First-principles data

| compound | symmetry | system | functional | remark | E_form [eV per atom] |
|---|---|---|---|---|---|
| ZrPtAl | P-62m | - | hybrid DFT (HSE06) | doubtful: it includes the strain energy of another functional's geometry | -1.21 |
| SnGe | P63mc | - | MACE-MPA-0 (machine-learned potential) | - | 0.01 |
| Pd7CuP2 | I4/mmm | - | DFT (LDA) | doubtful: it includes the strain energy of another functional's geometry | -0.34 |
| Li2PtBr6 | #162 | - | r²SCAN+rVV10 | doubtful: it includes the strain energy of another functional's geometry | -1.19 |
| CuAl2-type Ta2Ni | #140 | - | hybrid DFT (HSE06) | doubtful: it includes the strain energy of another functional's geometry | -0.22 |
| FePd2Au | P4/mmm | - | hybrid DFT (HSE06) | doubtful: it includes the strain energy of another functional's geometry | -0.28 |
| HgZn3S4 | #156 | - | r²SCAN+rVV10 | doubtful: it includes the strain energy of another functional's geometry | -0.80 |
| Ba3Sr3SnGeO2 | R-3m | - | DFT-PBEsol | - | -1.43 |
| SrHOI | #186 | - | r²SCAN+D4 | - | -2.12 |
| NiI3 | R-3 | sheet, 1 layer | SevenNet-0 (machine-learned potential) | doubtful: it includes the strain energy of another functional's geometry | -0.26 |
| Sc4As3Te | #194 | - | PET-OMat-S (machine-learned potential) | - | -1.36 |
| FrICl2 | R-3m | - | DFT (r2SCAN) | - | -1.36 |